DFT results

crystal	case	functional	remark	reaction energy per molecule relative to the uncoated surface and gas-phase molecules (negative = favorable) [eV]
adsorbate-free wurtzite-structure ZnO(10-10)	ordered monolayer of the carboxylic acid C13H26O2 (R-COOH → RCOO* + H*, R = dodecyl, H* on a surface anion), 3.98 molecules per nm², 2 per cell	r2SCAN+rVV10 on rev-vdW-DF2 geometries	not checked against measurements	-3.15